Simulation summary

At the r2SCAN+D3(BJ) level, InSb2Te3Se in Pm (remark: doubtful: it includes the strain energy of another functional's geometry) shows an energy of mixing ΔE_mix (reference states: InSb2Te4 and InSb2Se4, both in space group R-3m) of 8.240 meV/atom.